Computed values

formula & symmetry & case & functional & remark & result \\
\hline
LiAg & R$\bar{3}$m & - & r²SCAN & - & D(E) averaged from about 0.4 eV below to about 0.4 eV above E$_{F}$ 0.271 states/eV per atom \\
RbKCl2 & R-3m & (11-20) surface, 6.8 Å film & PBE+D3(BJ) & - & computed bandgap 4.07 eV \\
ordered GaSe$_{0.5}$S$_{0.5}$ & P$\bar{6}$m2 & Sn on the Ga site (Sn$_{\mathrm{Ga}}$) (next to 1 Ga and 3 Se), 1 out of 16 & HSE03 & doubtful & net spin magnetization integrated over the cell 0.489 Bohr magnetons; maximum site-projected spin moment 0.027 Bohr magnetons \\
α-SnO & P4/nmm & under -0.75% of biaxial strain in the (001) plane & LDA & - & D(E) averaged from about 0.4 eV below to about 0.4 eV above E$_{F}$ 0.046 states/eV per atom \\
Ga$_{4}$Al$_{2}$P$_{3}$N$_{3}$ & Pm & - & PBEsol & - & heat of formation -0.45 eV per atom \\
TaNb$_{2}$P$_{3}$ & Cc & - & PET-OMAD-S (machine-learned potential) & - & B$_{0}$ 185 GPa \\
TiMoN & P3m1 & (11-20) surface, 4.5 Å film & r²SCAN & doubtful: it includes the strain energy of another functional's geometry & surface energy γ 2.70 J m-2 \\
ZnSiP$_{2}$ & P3m1 & - & PBE+D3(BJ) & - & D(E) averaged from about 0.2 eV below to about 0.2 eV above E$_{F}$ 0.229 states/eV per atom; average band velocity magnitude at E$_{F}$ 3.765 10⁵ m/s \\